* Sc3Hf3MnBi2 in #189, neutral Bi vacancy defect, 27-atom supercell, referenced to the pure elements: PET-OMat-S (machine-learned potential) E_f 2.83 eV
* Ti2MoPd in Fm-3m, neutral Pd vacancy, 32-atom cell, from the pure elements: AM05 (remark: doubtful: it includes the strain energy of another functional's geometry) E_f 3.82 eV
* NbCu2 in P63/mmc, neutral Cu vacancy (site 2 of 2), 36-atom cell, Cu-rich: HSE06 (remark: doubtful: it includes the strain energy of another functional's geometry) E_f 1.49 eV
* SrCa2YSe4 in #10, neutral Ca on the Se site (next to 3 Ca, 2 Sr and 1 Y), 32-atom supercell, referenced to the pure elements: PET-MAD-S 1.6 (machine-learned potential) E_f 7.81 eV
* RuNi4 in I4/m, neutral Ni vacancy, 30-atom cell, Ru-rich: PBEsol E_f 1.88 eV
* Sc2SbTe in #160, neutral Sc on the Te site, 28-atom supercell, referenced to the pure elements: r2SCAN E_f 5.04 eV
* HfZrMoRh in #99, neutral Hf vacancy defect, 32-atom supercell, referenced to the pure elements: PBEsol E_f 4.53 eV
* RuRh3Al4 in #47, neutral Rh vacancy defect (site 2 of 2), 32-atom supercell, referenced to the pure elements: PBEsol E_f 2.56 eV
* MgAg3Ga3 in #148, neutral Ag on the Mg site, 28-atom supercell, referenced to the pure elements: HSE06 (remark: doubtful: it includes the strain energy of another functional's geometry) E_f 0.60 eV
* SrMg2Rh2 in I4/mmm, neutral Rh vacancy, 25-atom cell, from the pure elements: PBEsol E_f 0.45 eV
* Na4BrI3 in #221, neutral Na on the Br site, 32-atom supercell, referenced to the pure elements: vdW-DF E_f 4.77 eV
* Ba2Au3Sn4Ge in #115, neutral Au vacancy defect (4-fold site), 30-atom supercell, referenced to the pure elements: PBEsol E_f 1.15 eV
* Ti5MoZn4 in P4/mmm, neutral Mo-on-Ti antisite (site 3 of 3), 40-atom cell, from the pure elements: PET-OMat-S (machine-learned potential) E_f 0.35 eV
* Sc4RuRh2Sn in R-3m, neutral Sn-on-Sc antisite (14-fold site), 32-atom cell, from the pure elements: HSE06 (remark: doubtful: it includes the strain energy of another functional's geometry) E_f 0.70 eV
* CaH2O2-II, neutral O vacancy defect (4-fold site), 40-atom supercell, referenced to the pure elements: r2SCAN E_f 4.10 eV
* HfTi3C2N2 in #123, neutral N vacancy defect (next to 6 Ti), 32-atom supercell, referenced to the pure elements: PBEsol E_f 2.47 eV